r2SCAN meta-GGA gives BZn₂₃Zr₆ (Fm3̄m) a mean Bader atomic volume of zirconium of 15.1 Å3, a mean Bader atomic volume of zinc of 15.0 Å3 and a mean Bader atomic volume of boron of 16.1 Å3.
r2SCAN+rVV10 predicts that AgHg₂S₄Tl (I4̄2m) has a cell volume per atom of 25.4 Å³ per atom.
r2SCAN meta-GGA gives Hf₂Pt₂Sc (P4/mbm) an optical absorption per unit volume of a small spherical particle in water between 400 and 700 nm of 19 μm²/μm³ and an optical absorption per unit volume of a small spherical particle in water between 700 and 1350 nm of 4.7 μm²/μm³.
r2SCAN meta-GGA predicts that GeRuV (P3̄m1) has an optical absorption per unit volume of a small spherical particle in water between 400 and 700 nm of 9.7 μm²/μm³ and an optical absorption per unit volume of a small spherical particle in water between 700 and 1350 nm of 3.9 μm²/μm³.